Relaxed structures from a DFT study of these cases:
- I in place of one Ni atom 3.3 Å below the Ni/Si-terminated NiSi(010) surface; axes b < a < c
- I in place of one Ni atom 5.0 Å below the Ni/Si-terminated NiSi(010) surface; axes b < a < c

They can include metastable forms, forms that only their symmetry keeps from distorting, and reference structures, such as a clean host or a free molecule. Many lattices were held, and may come from another functional. Learned potentials proposed many of the starting structures, and made any amorphous part.

A slab (1 I, 27 Ni and 28 Si atoms), relaxed in rev-vdW-DF2 with the first 16 atoms held:
56
Lattice="7.6088 0 0 -0.6272 7.5829 0 0 0 23.6" pbc="T T F"
Ni 6.301 1.15 5.5
Ni 0.941 2.583 5.5
Si 3.208 2.787 5.5
Si 6.317 3.427 5.5
Ni 2.183 4.942 5.5
Ni 4.431 6.374 5.5
Si 6.699 6.578 5.5
Si 2.199 7.218 5.5
Si 4.782 0.365 7.181
Si 0.283 1.005 7.181
Ni 2.55 1.209 7.181
Ni 4.799 2.641 7.181
Si 0.664 4.156 7.181
Si 3.774 4.796 7.181
Ni 6.041 5 7.181
Ni 0.681 6.433 7.181
Si 3.197 2.797 8.835
Si 6.319 3.419 8.84
Si 6.685 6.58 8.836
Si 2.21 7.2 8.826
Ni 6.288 1.139 8.87
Ni 0.929 2.573 8.868
Ni 2.176 4.931 8.869
Ni 4.422 6.364 8.88
Si 4.767 0.368 10.542
Si 0.274 0.971 10.524
Ni 2.547 1.201 10.484
Ni 4.802 2.645 10.517
Si 0.646 4.164 10.513
Si 3.78 4.793 10.537
Ni 6.051 5.008 10.536
Ni 0.683 6.442 10.516
Ni 0.927 2.556 12.143
Si 3.166 2.78 12.146
Ni 6.307 1.13 12.222
Si 6.347 3.398 12.17
Ni 2.152 4.952 12.164
Ni 4.427 6.389 12.215
Si 6.709 6.579 12.219
Si 2.192 7.241 12.214
Ni 4.782 2.646 13.778
Si 3.769 4.772 13.785
Ni 6.042 4.93 13.832
Si 4.839 0.418 13.939
Ni 2.58 1.235 13.877
Si 0.667 4.134 13.891
Ni 0.67 6.436 13.892
Si 0.278 1.059 13.956
Ni 4.338 6.304 15.347
Si 6.494 6.717 15.314
Si 6.376 3.159 15.35
Ni 2.181 4.916 15.364
Ni 0.946 2.552 15.515
Si 3.229 2.939 15.459
Si 2.213 7.176 15.493
I 1.613 0.863 17.564

A slab (1 I, 27 Ni and 28 Si atoms), relaxed in rev-vdW-DF2 with the first 16 atoms held:
56
Lattice="7.6088 0 0 -0.6272 7.5829 0 0 0 23.6" pbc="T T F"
Ni 6.301 1.15 5.5
Ni 0.941 2.583 5.5
Si 3.208 2.787 5.5
Si 6.317 3.427 5.5
Ni 2.183 4.942 5.5
Ni 4.431 6.374 5.5
Si 6.699 6.578 5.5
Si 2.199 7.218 5.5
Si 4.782 0.365 7.181
Si 0.283 1.005 7.181
Ni 2.55 1.209 7.181
Ni 4.799 2.641 7.181
Si 0.664 4.156 7.181
Si 3.774 4.796 7.181
Ni 6.041 5 7.181
Ni 0.681 6.433 7.181
Si 3.193 2.792 8.835
Si 6.318 3.412 8.835
Si 6.689 6.584 8.839
Si 2.207 7.211 8.835
Ni 6.287 1.138 8.863
Ni 0.926 2.572 8.882
Ni 2.174 4.936 8.861
Ni 4.423 6.369 8.884
Si 4.764 0.38 10.537
Si 0.267 0.968 10.528
Ni 2.551 1.207 10.514
Ni 4.797 2.647 10.518
Si 0.646 4.179 10.513
Si 3.777 4.771 10.519
Ni 6.047 5.001 10.519
Ni 0.686 6.45 10.518
Ni 0.934 2.547 12.117
Ni 6.295 1.137 12.243
Si 3.181 2.785 12.197
Si 6.304 3.396 12.186
Ni 2.182 4.967 12.165
Ni 4.43 6.37 12.154
Si 6.707 6.593 12.213
Si 2.208 7.241 12.233
Si 0.674 4.123 13.752
Ni 6.048 4.993 13.785
Si 4.87 0.387 13.91
Si 0.268 0.994 13.939
Ni 2.581 1.193 13.937
Ni 4.737 2.678 13.874
Si 3.742 4.882 13.908
Ni 0.656 6.461 13.901
Ni 0.907 2.566 15.372
Si 6.34 3.216 15.429
Si 3.143 2.974 15.486
Ni 1.958 4.956 15.492
Ni 4.518 6.364 15.457
Si 2.411 7.165 15.495
Si -0.388 5.449 15.799
I 6.005 7.126 17.46

A slab (1 I, 27 Ni and 28 Si atoms), relaxed in rev-vdW-DF2 with the first 16 atoms held:
56
Lattice="7.6088 0 0 -0.6272 7.5829 0 0 0 23.6" pbc="T T F"
Ni 6.301 1.15 5.5
Ni 0.941 2.583 5.5
Si 3.208 2.787 5.5
Si 6.317 3.427 5.5
Ni 2.183 4.942 5.5
Ni 4.431 6.374 5.5
Si 6.699 6.578 5.5
Si 2.199 7.218 5.5
Si 4.782 0.365 7.181
Si 0.283 1.005 7.181
Ni 2.55 1.209 7.181
Ni 4.799 2.641 7.181
Si 0.664 4.156 7.181
Si 3.774 4.796 7.181
Ni 6.041 5 7.181
Ni 0.681 6.433 7.181
Si 3.197 2.787 8.848
Si 6.313 3.409 8.836
Si 6.673 6.584 8.824
Si 2.216 7.221 8.843
Ni 6.283 1.136 8.869
Ni 0.932 2.566 8.87
Ni 2.182 4.941 8.869
Ni 4.418 6.362 8.871
Si 0.275 0.983 10.529
Ni 2.56 1.195 10.545
Ni 4.792 2.639 10.525
Si 0.639 4.176 10.487
Si 3.786 4.784 10.548
Ni 6.042 5.006 10.513
Ni 0.675 6.45 10.481
Si 4.786 0.347 10.564
Ni 0.961 2.576 12.116
Ni 2.164 4.949 12.127
Ni 6.315 1.138 12.217
Si 6.348 3.418 12.171
Si 6.624 6.602 12.155
Si 3.219 2.653 12.276
Ni 4.366 6.375 12.283
Si 2.131 7.257 12.274
Si 4.503 0.519 13.846
Ni 4.902 2.712 13.815
Si 0.748 4.145 13.758
Si 3.738 4.627 13.813
Ni 6.057 4.988 13.843
Ni 0.58 6.487 13.769
Si 0.471 1.1 13.876
Ni 6.245 1.152 15.181
Ni 4.19 6.333 15.214
Si 6.44 6.701 15.425
Ni 1.044 2.703 15.509
Si 6.431 3.358 15.526
Si 2.002 6.872 15.493
Ni 0.359 5.103 15.795
Si 2.589 4.521 15.98
I 2.268 1.196 17.203

A slab (1 I, 27 Ni and 28 Si atoms), relaxed in rev-vdW-DF2 with the first 16 atoms held:
56
Lattice="7.6088 0 0 -0.6272 7.5829 0 0 0 23.6" pbc="T T F"
Ni 6.301 1.15 5.5
Ni 0.941 2.583 5.5
Si 3.208 2.787 5.5
Si 6.317 3.427 5.5
Ni 2.183 4.942 5.5
Ni 4.431 6.374 5.5
Si 6.699 6.578 5.5
Si 2.199 7.218 5.5
Si 4.782 0.365 7.181
Si 0.283 1.005 7.181
Ni 2.55 1.209 7.181
Ni 4.799 2.641 7.181
Si 0.664 4.156 7.181
Si 3.774 4.796 7.181
Ni 6.041 5 7.181
Ni 0.681 6.433 7.181
Si 3.186 2.788 8.838
Si 6.323 3.419 8.833
Si 6.681 6.585 8.828
Si 2.212 7.215 8.844
Ni 6.29 1.142 8.866
Ni 0.929 2.563 8.879
Ni 2.176 4.936 8.866
Ni 4.422 6.364 8.878
Si 4.791 0.372 10.542
Si 0.278 0.977 10.535
Ni 2.559 1.196 10.548
Ni 4.794 2.647 10.493
Si 0.638 4.166 10.506
Si 3.772 4.782 10.54
Ni 6.042 5.011 10.514
Ni 0.678 6.441 10.496
Ni 0.957 2.573 12.144
Ni 2.141 4.943 12.145
Ni 6.337 1.132 12.229
Si 6.349 3.406 12.159
Ni 4.411 6.396 12.223
Si 6.692 6.573 12.213
Si 3.221 2.671 12.256
Si 2.142 7.24 12.256
Si 3.781 4.71 13.69
Si 4.525 0.554 13.789
Si 0.527 1.041 13.837
Ni 6.104 4.957 13.84
Ni 4.869 2.75 13.856
Si 0.71 4.08 13.896
Ni 0.675 6.386 13.882
Ni 6.27 1.06 15.123
Ni 4.399 6.332 15.222
Si 2.264 7.126 15.307
Ni 2.284 4.863 15.383
Si 6.608 6.662 15.383
Ni 0.951 2.576 15.513
Si 6.454 3.259 15.539
Si 4.333 4.133 16.058
I 2.377 1.259 17.188

A slab (1 I, 27 Ni and 28 Si atoms), relaxed in rev-vdW-DF2 with the first 16 atoms held:
56
Lattice="7.6088 0 0 -0.6272 7.5829 0 0 0 23.6" pbc="T T F"
Ni 6.301 1.15 5.5
Ni 0.941 2.583 5.5
Si 3.208 2.787 5.5
Si 6.317 3.427 5.5
Ni 2.183 4.942 5.5
Ni 4.431 6.374 5.5
Si 6.699 6.578 5.5
Si 2.199 7.218 5.5
Si 4.782 0.365 7.181
Si 0.283 1.005 7.181
Ni 2.55 1.209 7.181
Ni 4.799 2.641 7.181
Si 0.664 4.156 7.181
Si 3.774 4.796 7.181
Ni 6.041 5 7.181
Ni 0.681 6.433 7.181
Ni 6.262 1.146 8.846
Si 6.283 3.44 8.849
Si 2.226 7.199 8.843
Ni 0.904 2.581 8.903
Si 3.18 2.774 8.866
Ni 2.205 4.944 8.886
Ni 4.442 6.323 8.87
Si 6.697 6.595 8.863
Si 0.579 4.317 10.352
Si 4.817 0.287 10.544
Si 0.196 0.98 10.534
Ni 2.571 1.151 10.482
Ni 4.81 2.642 10.504
Si 3.77 4.79 10.617
Ni 6.037 5.037 10.605
Ni 0.656 6.527 10.622
Ni 2.235 5.174 12.25
Ni 4.429 6.38 12.347
Ni 6.182 1.154 12.355
Si 3.795 1.969 12.388
Si 5.908 3.532 12.378
Si 6.702 6.65 12.388
Si 2.12 7.337 12.391
I 1.188 3.013 12.542
Si 3.685 4.807 14.057
Ni 5.963 5.023 14.089
Ni 0.664 6.526 14.106
Si 4.871 0.254 14.197
Si 0.18 0.923 14.318
Ni 4.761 2.643 14.27
Ni 2.609 1.115 14.359
Si 0.415 4.413 14.741
Ni 6.203 1.063 15.841
Ni 0.831 2.54 15.813
Ni 2.246 4.908 15.825
Ni 4.432 6.22 15.765
Si 3.121 2.846 15.864
Si 6.66 6.577 15.926
Si 2.358 7.135 15.914
Si 6.208 3.379 15.983

A slab (1 I, 27 Ni and 28 Si atoms), relaxed in rev-vdW-DF2 with the first 16 atoms held:
56
Lattice="7.6088 0 0 -0.6272 7.5829 0 0 0 23.6" pbc="T T F"
Ni 6.301 1.15 5.5
Ni 0.941 2.583 5.5
Si 3.208 2.787 5.5
Si 6.317 3.427 5.5
Ni 2.183 4.942 5.5
Ni 4.431 6.374 5.5
Si 6.699 6.578 5.5
Si 2.199 7.218 5.5
Si 4.782 0.365 7.181
Si 0.283 1.005 7.181
Ni 2.55 1.209 7.181
Ni 4.799 2.641 7.181
Si 0.664 4.156 7.181
Si 3.774 4.796 7.181
Ni 6.041 5 7.181
Ni 0.681 6.433 7.181
Si 3.169 2.783 8.816
Si 6.319 3.421 8.831
Si 2.21 7.185 8.829
Ni 6.3 1.134 8.876
Ni 0.909 2.57 8.911
Ni 2.168 4.926 8.865
Ni 4.443 6.361 8.858
Si 6.71 6.601 8.86
Si 4.767 0.329 10.536
Ni 2.551 1.173 10.483
Ni 4.778 2.592 10.459
Si 3.832 4.746 10.471
Ni 6.071 5.032 10.535
Si 0.275 1.088 10.625
Si 0.643 4.14 10.559
Ni 0.673 6.46 10.557
Ni 2.273 4.942 12.038
Si 3.102 2.675 12.161
Si 6.094 3.407 12.151
Ni 4.403 6.373 12.219
Si 6.671 6.648 12.248
Ni 6.278 1.152 12.268
Si 2.142 7.271 12.258
I 0.704 4.055 13.728
Ni 4.737 2.614 13.849
Si 4.762 0.331 13.941
Si 3.733 4.75 13.885
Ni 5.968 4.962 13.971
Ni 0.602 6.559 13.987
Si 0.253 1.04 14.06
Ni 2.572 1.197 14.058
Ni 6.205 1.139 15.532
Ni 4.324 6.26 15.473
Ni 0.902 2.642 15.747
Si 3.277 2.906 15.708
Ni 2.151 4.92 15.669
Si 6.53 6.639 15.663
Si 2.29 7.181 15.655
Si 5.83 3.375 15.85
Si 0.096 4.816 16.718

A slab (1 I, 27 Ni and 28 Si atoms), relaxed in rev-vdW-DF2 with the first 16 atoms held:
56
Lattice="7.6088 0 0 -0.6272 7.5829 0 0 0 23.6" pbc="T T F"
Ni 6.301 1.15 5.5
Ni 0.941 2.583 5.5
Si 3.208 2.787 5.5
Si 6.317 3.427 5.5
Ni 2.183 4.942 5.5
Ni 4.431 6.374 5.5
Si 6.699 6.578 5.5
Si 2.199 7.218 5.5
Si 4.782 0.365 7.181
Si 0.283 1.005 7.181
Ni 2.55 1.209 7.181
Ni 4.799 2.641 7.181
Si 0.664 4.156 7.181
Si 3.774 4.796 7.181
Ni 6.041 5 7.181
Ni 0.681 6.433 7.181
Si 2.299 7.031 8.621
Ni 6.259 1.121 8.834
Ni 0.893 2.606 8.821
Si 3.267 2.835 8.828
Si 6.242 3.481 8.872
Si 6.714 6.544 8.943
Ni 2.168 4.845 8.987
Ni 4.44 6.314 8.952
Si 5.127 0.227 10.718
I 2.189 0.84 10.738
Si 7.199 1.833 10.722
Ni 4.868 2.614 10.721
Si 0.694 4.029 10.716
Si 3.751 4.715 10.709
Ni 6.021 4.962 10.71
Ni 0.587 6.2 10.693
Ni 2.178 4.842 12.426
Ni 4.444 6.316 12.472
Si 6.713 6.546 12.455
Ni 6.255 1.125 12.609
Ni 0.911 2.606 12.606
Si 3.306 2.833 12.638
Si 6.235 3.482 12.563
Si 2.317 7.021 12.849
Si 0.307 1 14.239
Si 0.65 4.173 14.234
Si 3.774 4.806 14.242
Ni 6.043 5.022 14.241
Ni 0.62 6.429 14.222
Si 4.83 0.353 14.307
Ni 2.592 1.195 14.254
Ni 4.833 2.66 14.332
Ni 6.33 1.131 15.825
Ni 0.93 2.566 15.787
Ni 2.147 4.92 15.79
Ni 4.388 6.331 15.839
Si 3.175 2.871 15.917
Si 6.43 3.439 15.934
Si 6.656 6.628 15.924
Si 2.237 7.194 15.939

A slab (1 I, 27 Ni and 28 Si atoms), relaxed in rev-vdW-DF2 with the first 16 atoms held:
56
Lattice="7.6088 0 0 -0.6272 7.5829 0 0 0 23.6" pbc="T T F"
Ni 6.301 1.15 5.5
Ni 0.941 2.583 5.5
Si 3.208 2.787 5.5
Si 6.317 3.427 5.5
Ni 2.183 4.942 5.5
Ni 4.431 6.374 5.5
Si 6.699 6.578 5.5
Si 2.199 7.218 5.5
Si 4.782 0.365 7.181
Si 0.283 1.005 7.181
Ni 2.55 1.209 7.181
Ni 4.799 2.641 7.181
Si 0.664 4.156 7.181
Si 3.774 4.796 7.181
Ni 6.041 5 7.181
Ni 0.681 6.433 7.181
Ni 6.245 1.112 8.833
Ni 0.893 2.68 8.799
Si 3.222 2.78 8.845
Si 2.286 7.131 8.791
Si 6.24 3.437 8.901
Ni 4.48 6.275 8.878
Si 6.734 6.439 8.879
Ni 2.198 4.882 8.998
Si 5.327 0.059 10.71
Si 3.192 0.951 10.683
I 0.577 1.171 10.727
Ni 4.761 2.595 10.706
Si 0.653 4.133 10.714
Si 3.77 4.767 10.699
Ni 6.039 4.966 10.702
Ni 0.674 6.343 10.696
Ni 2.202 4.89 12.398
Si 6.229 3.442 12.523
Ni 4.491 6.256 12.535
Si 6.734 6.406 12.526
Ni 6.235 1.116 12.574
Si 3.221 2.777 12.559
Si 2.316 7.139 12.583
Ni 0.892 2.715 12.651
Si 4.804 0.332 14.23
Si 0.294 1.013 14.219
Ni 2.58 1.184 14.211
Ni 4.769 2.633 14.247
Si 3.756 4.783 14.229
Ni 0.7 6.469 14.17
Si 0.662 4.221 14.285
Ni 6.038 4.972 14.266
Ni 6.291 1.101 15.78
Ni 0.923 2.559 15.778
Ni 2.177 4.922 15.813
Ni 4.411 6.335 15.79
Si 3.169 2.84 15.9
Si 6.386 3.362 15.869
Si 6.685 6.64 15.861
Si 2.266 7.197 15.898
